Calculated properties

When Sm4Cd2PdPtO12 [P-1] is calculated with r2SCAN, the heat of formation is -2.34 eV/atom.
When Sn4In8Zn3TcSb16 [P-4m2] is calculated with r2SCAN+rVV10, the net magnetization is 0.03 μB/atom.
We ran r2SCAN on interstitial N in Al17Sc3Ca46 [P1] and found that its binding energy of an extra nitrogen atom to the host lattice is 4.12 eV, its relaxation volume of one N interstitial is -3.0 Å^3 and its total magnetic moment of the cell with one extra N atom relative to the pristine cell is 0.72 μB.
We ran r2SCAN on Pd3AsSe2S3 [P212121] and found that its net magnetization is 0.00 μB/atom.
We ran r2SCAN on a (112) slab of Ga2Ir2La [P4/nmm] and found that its adsorption energy of intact CH4 (r²SCAN) is -0.24 eV.
We ran a learned potential on ZrMn6AlSn5 [P-6m2] (pair: Mn Sn) and found that its lowest two-atom swap energy from a machine-learned potential (MLIP-relaxed cells, no DFT relaxation) is 2.00 eV and its lowest alternative site-ordering energy with the crystal as zero, by MLIP on cells optimised with the MLIP and not DFT (smallest cells, or any cell when clearly below zero) is 139 meV per atom.
When ZnNi12O16H10F4 [C2/m] is calculated with r2SCAN+U, the D_calc is 4.99 g/cm³.
We ran r2SCAN on interstitial H in Pt3Sc2Sm3 [P63/mcm] (remark: 4f moments left out) and found that its binding energy of an extra hydrogen atom to the host lattice is 1.05 eV, its relaxation volume of one H interstitial is -1.3 Å^3 and its total magnetic moment of the cell with one extra H atom relative to the pristine cell is 0.00 μB.
We ran r2SCAN+U on CuNi16IrO18 [P312] and found that its modulus of elasticity in shear is 89 GPa and its tensile modulus is 233 GPa.
When TaBa2O4 [I4/mmm] is calculated with r2SCAN, the D_calc is 7.70 g/cm³, the cohesive energy per atom is 6.39 eV/atom and the DOS at the Fermi level is 0.286 per eV per atom.
We ran HSE06 on Lu2O2Te [Pnma] and found that its calculated Eg is 2.76 eV.
We ran HSE06 on LaCaKF6 [Cmcm] and found that its calculated direct gap Eg^dir is 9.17 eV.
When a (019) slab of Ru5Si4 [Pnma] is calculated with r2SCAN, the γ_surf is 2.05 J/m2.
When (AsH3)(As4S4) [P1] is calculated with a fit to the RPA's screening (on r2SCAN's bands), the range-separation parameter of the model dielectric function is 1.16 Å⁻¹.
We ran r2SCAN on the (100) surface of Ga4SnO7 [Pmn21] and found that its γ_surf is 0.85 J/m2.
When the (001) surface of Ba3ZnO4 [Pmc21] is calculated with r2SCAN, the γ_surf is 0.61 J/m2.
We ran RPBE on a (100) slab of PdHf3Sb7 [P21/m] and found that its RPBE-calculated hydrogen adsorption energy ΔE_H* is 0.17 eV.
When Fe2Tl2O7 [Fd-3m] is calculated with r2SCAN, the D_calc is 8.81 g/cm³ and the cohesive energy per atom is 4.15 eV/atom.
When Ir2Ca2NaO7 [Cmc21] is calculated with r2SCAN+rVV10 (remark: the magnetic order is undecided), the net magnetization is 0.25 μB/atom.
When the (001) surface of Hf8C3N4 [C2/m] is calculated with r2SCAN, the γ_surf is 1.78 J/m2.
We ran r2SCAN on Nb3S4 [P63/m] and found that its modulus of elasticity in shear is 53 GPa and its tensile modulus is 134 GPa.
We ran r2SCAN on a (100) slab of B20 AlPt [P213] (slab: large) and found that its adsorption energy E_ads of H at the r2SCAN level is -0.26 eV, its CO adsorption energy using the regularized-restored SCAN (r²SCAN) functional is -1.41 eV and its difference in adsorption energy (H minus CO) at the r2SCAN level is 1.15 eV.
We ran r2SCAN on a (20-1) slab of MgCa2Li4Si2N6 [C2/m] and found that its ionization energy is 3.59 eV.
When Be4Hg14GdLiSe20 [P1] is calculated with r2SCAN+rVV10, the calculated Eg is 0.52 eV.
When Pd6LaBa [P4/mmm] is calculated with r2SCAN, the net magnetization is 0.00 μB/atom.
When interstitial H in ZnGa2SnAs4 [I-4] is calculated with r2SCAN+rVV10, the relaxation volume of one H interstitial is 16.8 Å^3 and the total magnetic moment of the cell with one extra H atom relative to the pristine cell is 0.00 μB.
We ran r2SCAN on the (201) surface of AlAs [P42/mnm] and found that its γ_surf is 0.75 J/m2.
We ran r2SCAN on a (001) slab of LuYO4 [Cm] and found that its γ_surf is 1.13 J/m2.
We ran r2SCAN on Ca7Ge9O24 [P1] and found that its compression modulus is 118 GPa.
We ran r2SCAN on Li2SrB13 [Cmmm] and found that its cell volume per atom is 9.4 A^3/atom.
When Zr7Ga2N7 [P4/nmm] is calculated with r2SCAN, the cell volume per atom is 13.1 A^3/atom.
We ran r2SCAN+rVV10 on W5Na4S20 [P1] and found that its net magnetization is 0.00 μB/atom.